Simulation summary

Calculations on a V_O–2H complex near the a-SiO2/a-InGaZnO4 interface in model 2 (1.8 Å into the amorphous SiO2 from interface 2) with TASK (remark: one site in one model; the passivant doesn't stay bonded at the defect; its depth differs with its charge; the same calculation in HSE06 missed its lab check) yield an E(+4/+2) − EV, with EV of amorphous InGaZnO4 of 1.31 eV.
Calculations on copper substituting for gallium near the interface of amorphous Al2O3 on amorphous InGaZnO4 (1.9 Å into the amorphous InGaZnO4 from interface 1) with r2SCAN (remark: one site in one model; the glass itself may hold the carrier; an unsure charge correction; the same calculation in HSE06 missed its lab check) yield an E(0/-1) − EV, with EV of amorphous InGaZnO4 of 0.91 eV.